First-principles data

DD-r2SCAN + one-dimensional multiphonon theory with HSE06 coupling gives the F_{C}-C_{Si} associate in 4H-silicon carbide (hk pair with h on the Si sublattice and k on the C sublattice, net magnetic moment 1 μB when the charge is 0 and 0 μB when it is -1) (remark: such values missed their lab check badly, and real capture can be far faster) a σn (direct multiphonon, 300 K, q = 0) of 2.7e-14 cm².